Calculated properties

Q: What does SCAN+rVV10 give for V_Si⁰ (site 2 of 2) in GeSiO4 [Pmmm] (48-atom supercell, referenced to the pure elements) (remark: doubtful: it includes the strain energy of another functional's geometry)?
A: The E_f is 15.3 eV.

Q: What does r2SCAN+D4+SOC give for ZnCu2La3(1 1 0) [P4/mmm] (5.1 Å slab)?
A: The workfunction is 2.7 eV.

Task: estimate the DFT-PBEsol result for NiCdPd10 [C2/m].
Answer: total magnetic moment per atom 0.3 Bohr magnetons per atom

Q: What does MACE-MPA-0 (machine-learned potential) give for a neutral O interstitial in TaRuPt2 [P4/mmm] (32-atom cell, from the pure elements)?
A: The E_f is 0.0 eV.

Task: estimate the HLE17 result for V_Ge⁰ (6-fold site) in TiZrGe2O8 [Cm] (36-atom host supercell) (remark: doubtful).
Answer: total spin magnetic moment of the cell 2 μ_B and largest single-site spin moment (m_max) 0.816 μ_B

Task: estimate the DFT-PBEsol result for EuH2(0 1 0) [Pnma] (5.4 Å slab).
Answer: surface energy σ 0.9 J/m2

Task: estimate the DFT (r2SCAN) result for the (100) surface of FeCo5Ni2 [I4/mmm] (6.9 Å film).
Answer: mean distance to the closest neighbouring atom 2.428 Å, height difference between the highest and lowest nuclei in the film 5.293 Å and minimum distance between any two atoms 2.402 Å

Q: What does HSEsol+SOC give for BaO3(0 1 0) [Aea2] (3.6 Å slab)?
A: The ionization energy is 5.1 eV.

Q: What does HISS give for AuFrI2Cl(1 0 0) [I4/mmm] (12.2 Å slab)?
A: The computed minimum direct band gap is 1.891 eV.

Task: estimate the DFT-PBEsol result for Zr5CaN6 [C2/m].
Answer: K0 241 GPa

Task: estimate the DFT-PBEsol result for the (001) surface of MgTbNi [Cmcm] (9.9 Å film).
Answer: surface energy σ 1.2 J/m2

Q: What does DFT (r2SCAN) give for CsKSr2Bi2 [P4mm]?
A: The effective mass of electrons is 0.19 m_e.